DFT results

## diffusion of the Si vacancy along the coincidence interface of Si-terminated CoSi2(111) with Ru(0001), matched at 7:13 surface cells, rotated by 5.2°, Ru strained by 2% and 2%
RPBE results
remark: the same calculation in r2SCAN missed its lab check; an idealized interface
migration energy barrier in the [1̄01] direction: 1.15 eV
migration energy barrier in the [12̄1] direction: 1.15 eV
excess migration barrier over bulk for the easiest direction: -0.49 eV
migration barrier in the easiest direction minus the bulk's, plus the segregation energy: -0.93 eV

## tetragonal rutile tin(IV) oxide, N_O-N_O pair, ground-state structure at each charge state q
DD-r2SCAN results
remark: the supercell may bias an open shell's anisotropy; not checked against measurements
biaxial strain coefficient of the formation energy ((001) plane, tensile strain positive) in charge state +2, Fermi energy at the valence-band maximum: -9 meV/%
strain derivative of the defect formation energy for uniaxial stress along [100] (tensile strain positive), charge state +2, E_F at the VBM, minimum over defect orientations: -48 meV/%
maximum strain derivative of the defect formation energy over orientations, uniaxial tension along [100], charge state +2, Fermi level at the VBM: 44 meV/%

## methylated amorphous SiO2 (a model of SiOCH), with 2.8 Si-CH3 and 1.4 OH per nm², carrying the product of O-H* + MoF6 → O-MoF5* + HF, H2 adsorbed, 1.45 nm² cell
r2SCAN+rVV10 results
remark: one patch of a glass that a learned potential made; the slab may have a lower form
change in the cell's dipole moment on adsorption (positive if its positive end points outward): -0.02 e Å
ΔZPE for adsorption: 0.04 eV
ΔS_ads^harm at 250 °C, 1 bar: -64 J/(mol K)

## the aqueous equilibrium [Fe(H2O)6]³⁺ + I⁻ ⇌ [FeI(H2O)5]²⁺ + H2O
r2SCAN-D4/SMD//B3LYP-D4 with 12 explicit outer waters results
remark: the same calculation in ωB97M-V/SMD missed its lab check; the method's mean absolute error on like measurements is 1.9 log units
lg K for complex formation at 25 °C: -0.7

## otherwise clean GaN(10-10), reaction NH2* → NH* + H* (decomposition of an adsorbed fragment; the group's H moves to a surface N atom that is three or more bonds from its site, and its N atom bonds to a surface Ga atom that is two bonds from its site) at two bonded surface atoms (Ga-NH2 and N-H), 1.32 nm² cell
ωB97M-V//r2SCAN+rVV10 results
remark: r2SCAN+rVV10 missed its lab check on barriers
activation energy from an intermediate: 1.69 eV
activation energy of the reverse reaction: 1.29 eV

## single Ta adatom on bare θ-TaN(0001), ending in Ta
transition-state theory on rev-vdW-DF2 results
remark: the same calculation in r2SCAN+rVV10 missed its lab check on barriers
hopping rate per path in the easiest direction at 25 °C: 6.3e+08 s⁻¹
hopping rate per path in the easiest direction at 100 °C: 3e+09 s⁻¹
hopping rate per path in the easiest direction at 250 °C: 1.7e+10 s⁻¹
hopping rate per path in the easiest direction at 400 °C: 4.6e+10 s⁻¹

## GeAsSe [Pnna, orthorhombic], Cᵢ defect
HSE06 results
remark: a lower state may be missing; this method missed its lab check
(1+/0) CTL above the VBM: 0.96 eV
(1+/0) CTL below the CBM: 1.35 eV
(0/2-) CTL above the VBM: 1.80 eV
(0/2-) CTL below the CBM: 0.51 eV

## isolated Mo adatom on the single-layer Cu0.75Mo0.25/Cu(100) surface alloy
PBEsol results
remark: the added element's arrangement is assumed
adatom–surface-atom exchange energy: -0.923 eV

## Ru [Fm-3m], Ni on Ru's site at the coherent twin boundary on (111)
r²SCAN results
remark: this method missed its lab check
change in fault energy per 1% of sites, estimated for a dilute random solid solution: 4.7 mJ/m²

## SiO₂ on polar 4H-SiC surfaces, O atom (bonded to 2 Si at 1.60 to 1.64 Å with an angle of 143°; 3.0 Å from the defect's centre; 1.7 Å into the amorphous SiO2 from the interface at the C face (000-1) of 4H-SiC) at interstitial H (charge +1; at the interface at the C face (000-1) of 4H-SiC) in a stack
HSE06 results
remark: one small model of the interface
ground-state IAO charge of O: -0.90 e

## wurtzite ZnO [P63mc], vacancy of Zn next to interstitial H, charge +1, spin 1, about Cs symmetry, nucleus: O with 4 Zn at 1.95 to 1.99 Å, 3.04 Å from the atom with the most spin, mean of 2 alike
r2SCAN on HSE06 geometries results
remark: in a test radical the isotropic part was over 25% off the all-electron value
¹⁷O isotropic hyperfine coupling constant: -2.58 MHz
¹⁷O axial hyperfine parameter b with A∥ = a + 2b: -3.82 MHz

## amorphous In-Zn oxide (In:Zn = 1:2), Zn atom (bonded to 4 O; 3.31 Å from the defect) at an O vacancy (charge 0; the missing O was bonded to 1 In and 3 Zn; nearest metals In at 1.9 Å, Zn at 2.0 Å, Zn at 2.5 Å, Zn at 2.6 Å and Zn at 3.3 Å)
LAK on r2SCAN geometries results
remark: such values missed their lab check; a learned potential made the glass; the structure isn't a minimum in HSE06; includes a lasting rearrangement of the glass
⁶⁷Zn quadrupole coupling constant (C_Q): -16.6 MHz

## gas-phase reaction CoCp(CO)(NMe3) → CoCp(CO) + NMe3
PBE0-D3(BJ) results
remark: this method missed its lab check; a ground state's spin is unsure
reaction enthalpy for bond cleavage at 298 K: 56.1 kJ mol⁻¹
ΔS(298 K, 1 bar) for the reaction: 151 J/(mol K)

## thermally activated atomic layer deposition of Al₃Ta on the Al termination of Al₃Ta(110) by successive exposures to Ta[N(CH₃)₂]5, Al(CH₃)₃ and then H₂, doses: 10 Pa for 2 s then 100 Pa for 10 s then 100 Pa for 10 s, with 5 s purges
a mean-field microkinetic model on rev-vdW-DF2 (worse than guessing on published processes) results
remark: this model missed its lab check; the model has no sink for the precursor's carbon, so any that stays limits growth; saturation is unsure, as dense layers rebuild the surface; no growth of Al3Ta, with solid C favoured; that may be false, as this functional puts deposition too far uphill
net Al gain per ALD cycle at a substrate temperature of 300 °C: 0.00 atoms/nm²
net Ta gain per ALD cycle at a substrate temperature of 300 °C: 0.00 atoms/nm²

## wurtzite BeO with Zn on 50% of the cation sites, stress-free, one quasi-random Be24Zn24O48 cell
r2SCAN+rVV10 results
effective number of nearest neighbors of Be: 3.9
d_mean(Be), bond length: 1.669 Å
effective number of nearest neighbors of Zn: 4.0
d_mean(Zn), bond length: 1.949 Å
effective number of nearest neighbors of O: 3.3
d_mean(O), bond length: 1.748 Å

## MoO₂Cl on Mo(110) with 8.0 preadsorbed O atoms per nm², A = 1.12 nm²
optB88-vdW//rev-vdW-DF2 results
remark: the same calculation in rev-vdW-DF2 missed its lab check on clean surfaces; the layer rearranges into a higher form than its reference, and a lower one may exist
binding energy to the surface (negative if bound): -4.14 eV